First-principles data

When orthorhombic FeOF (Pnma) (temp. 600 K) is calculated with r²SCAN+U, the median phonon mean free path for heat conduction is 7.2 nm, the median group velocity v_g of the heat carriers is 3.1 km/s and the median relaxation time τ of the heat carriers is 2.2 ps.
We ran r²SCAN+rVV10 on monoclinic GeSb4S7 (P21/m) (temp. 300 K) and found that its median phonon mean free path for heat conduction is 14 nm, its median group velocity v_g of the heat carriers is 1.7 km/s and its median relaxation time τ of the heat carriers is 8.3 ps.
We ran r2SCAN on monoclinic CuPtWO6 (Pc) (temp. 600 K) and found that its median phonon mean free path for heat conduction is 19 nm, its median group velocity v_g of the heat carriers is 2.8 km/s and its median relaxation time τ of the heat carriers is 5.7 ps.
We ran r2SCAN on cubic AgCoCr4Se8 (F-43m) (temp. 300 K) and found that its median phonon mean free path for heat conduction is 120 nm, its median group velocity v_g of the heat carriers is 2.1 km/s and its median relaxation time τ of the heat carriers is 42 ps.
When orthorhombic Sr2AlSbTe5 (Cmc21) (temp. 300 K) is calculated with r²SCAN+rVV10, the median phonon mean free path for heat conduction is 11 nm, the median group velocity v_g of the heat carriers is 1.4 km/s and the median relaxation time τ of the heat carriers is 7.6 ps.
We ran r2SCAN on orthorhombic Ti5Si4 (Pnma) (temp. 600 K) and found that its median phonon mean free path for heat conduction is 22 nm, its median group velocity v_g of the heat carriers is 4.4 km/s and its median relaxation time τ of the heat carriers is 4.6 ps.
When hexagonal Na3La9O3(BO3)8 (P-62m) (temp. 300 K) is calculated with r2SCAN, the median phonon mean free path for heat conduction is 27 nm, the median group velocity v_g of the heat carriers is 2.8 km/s and the median relaxation time τ of the heat carriers is 6.4 ps.
We ran r2SCAN on matlockite-type SrBrF (temp. 300 K) and found that its median phonon mean free path for heat conduction is 7.7 nm, its median group velocity v_g of the heat carriers is 2.0 km/s and its median relaxation time τ of the heat carriers is 4.2 ps.
We ran r²SCAN+rVV10 on K2MoO2S2 (C2/c) (at 300 K) and found that its median phonon mean free path for heat conduction is 8.1 nm, its median group velocity v_g of the heat carriers is 1.9 km/s and its median relaxation time τ of the heat carriers is 4.0 ps.
When rhombohedral ScAlO3 (R-3) (temp. 600 K) is calculated with r2SCAN, the median phonon mean free path for heat conduction is 17 nm, the median group velocity v_g of the heat carriers is 5.1 km/s and the median relaxation time τ of the heat carriers is 3.1 ps.
When orthorhombic EuI2 (Pnma) (temp. 300 K) is calculated with r²SCAN+rVV10, the median phonon mean free path for heat conduction is 22 nm, the median group velocity v_g of the heat carriers is 1.3 km/s and the median relaxation time τ of the heat carriers is 16 ps.
We ran r2SCAN on orthorhombic SrSi2B2O8 (Pnma) (temp. 600 K) and found that its median phonon mean free path for heat conduction is 16 nm, its median group velocity v_g of the heat carriers is 3.6 km/s and its median relaxation time τ of the heat carriers is 3.7 ps.
When MgGaF5 (P212121) (at 600 K) is calculated with r2SCAN, the median phonon mean free path for heat conduction is 10 nm, the median group velocity v_g of the heat carriers is 2.9 km/s and the median relaxation time τ of the heat carriers is 2.7 ps.
When orthorhombic Pr2Cu2O5 (Pbam) (temp. 300 K) is calculated with r2SCAN, the median phonon mean free path for heat conduction is 7.1 nm, the median group velocity v_g of the heat carriers is 2.6 km/s and the median relaxation time τ of the heat carriers is 2.9 ps.
When Sc2Se3 (Immm) (at 600 K) is calculated with r2SCAN, the median phonon mean free path for heat conduction is 16 nm, the median group velocity v_g of the heat carriers is 2.5 km/s and the median relaxation time τ of the heat carriers is 6.2 ps.
When tetragonal Sr2FeAlO6 (P4/mmm) (temp. 300 K) is calculated with r²SCAN+U, the median phonon mean free path for heat conduction is 17 nm, the median group velocity v_g of the heat carriers is 3.6 km/s and the median relaxation time τ of the heat carriers is 5.4 ps.
We ran r²SCAN+U on goethite (FeO(OH)) (temp. 600 K) and found that its median phonon mean free path for heat conduction is 17 nm, its median group velocity v_g of the heat carriers is 3.7 km/s and its median relaxation time τ of the heat carriers is 4.1 ps.
When YAlTiO5 (Pbam) (at 600 K) is calculated with r2SCAN, the median phonon mean free path for heat conduction is 13 nm, the median group velocity v_g of the heat carriers is 3.9 km/s and the median relaxation time τ of the heat carriers is 3.1 ps.
We ran r²SCAN+U on monoclinic Ba2VO(PO4)2 (C2/c) (temp. 300 K) and found that its median phonon mean free path for heat conduction is 5.6 nm, its median group velocity v_g of the heat carriers is 2.2 km/s and its median relaxation time τ of the heat carriers is 2.6 ps.
When CoGeTe3 (R-3) (at 600 K) is calculated with r²SCAN+rVV10, the median phonon mean free path for heat conduction is 61 nm, the median group velocity v_g of the heat carriers is 2.4 km/s and the median relaxation time τ of the heat carriers is 25 ps.
We ran r2SCAN on cubic CuAl5Se8 (F-43m) (temp. 300 K) and found that its median phonon mean free path for heat conduction is 76 nm, its median group velocity v_g of the heat carriers is 2.9 km/s and its median relaxation time τ of the heat carriers is 23 ps.
When tetragonal CaScS2F (P4/nmm) (temp. 300 K) is calculated with r2SCAN, the median phonon mean free path for heat conduction is 14 nm, the median group velocity v_g of the heat carriers is 3.2 km/s and the median relaxation time τ of the heat carriers is 4.4 ps.
We ran r2SCAN on cubic CuCo4GaSe8 (F-43m) (temp. 300 K) and found that its median phonon mean free path for heat conduction is 110 nm, its median group velocity v_g of the heat carriers is 2.6 km/s and its median relaxation time τ of the heat carriers is 36 ps.
We ran r2SCAN on trigonal CaSnRuO6 (P-31c) (temp. 300 K) and found that its median phonon mean free path for heat conduction is 32 nm, its median group velocity v_g of the heat carriers is 2.7 km/s and its median relaxation time τ of the heat carriers is 11 ps.
We ran r2SCAN on monoclinic K3Tm(PO4)2 (P21/m) (temp. 300 K) and found that its median phonon mean free path for heat conduction is 12 nm, its median group velocity v_g of the heat carriers is 2.6 km/s and its median relaxation time τ of the heat carriers is 3.6 ps.
When orthorhombic La2OS2 (Pnma) (temp. 300 K) is calculated with r2SCAN, the median phonon mean free path for heat conduction is 29 nm, the median group velocity v_g of the heat carriers is 2.2 km/s and the median relaxation time τ of the heat carriers is 13 ps.
We ran r2SCAN on trigonal Sr2H3I (P-3m1) (temp. 300 K) and found that its median phonon mean free path for heat conduction is 10 nm, its median group velocity v_g of the heat carriers is 2.0 km/s and its median relaxation time τ of the heat carriers is 5.6 ps.
When monoclinic NiTeO4 (P21/c) (temp. 600 K) is calculated with r²SCAN+U, the median phonon mean free path for heat conduction is 24 nm, the median group velocity v_g of the heat carriers is 3.7 km/s and the median relaxation time τ of the heat carriers is 6.2 ps.
We ran r2SCAN on monoclinic VSbO4 (P21/c) (temp. 300 K) and found that its median phonon mean free path for heat conduction is 79 nm, its median group velocity v_g of the heat carriers is 4.1 km/s and its median relaxation time τ of the heat carriers is 17 ps.
When NaSrFeF6 (P212121) (at 300 K) is calculated with r²SCAN+U, the median phonon mean free path for heat conduction is 2.7 nm, the median group velocity v_g of the heat carriers is 1.7 km/s and the median relaxation time τ of the heat carriers is 1.6 ps.
When MgZn3O4 (Cm) (at 300 K) is calculated with r2SCAN, the median phonon mean free path for heat conduction is 120 nm, the median group velocity v_g of the heat carriers is 2.8 km/s and the median relaxation time τ of the heat carriers is 39 ps.
When orthorhombic AgScSnSe4 (Imma) (temp. 300 K) is calculated with r²SCAN+rVV10, the median phonon mean free path for heat conduction is 55 nm, the median group velocity v_g of the heat carriers is 1.9 km/s and the median relaxation time τ of the heat carriers is 22 ps.